DFT results

crystal, space group, system, functional, remark, result
In5As2Sb3, Cm, "neutral In vacancy (site 4 of 5), 30-atom cell", PBE, "doubtful: the moment doesn't fit the electron count, so bands are partly filled on this k-mesh", total spin moment per cell 0.555 μ_B; largest local spin magnetic moment μ_spin 0.082 μ_B
W2Se3Te, C2/m, "sheet, 1 layer", PBE+D3(BJ), doubtful, electron affinity χ 3.68 eV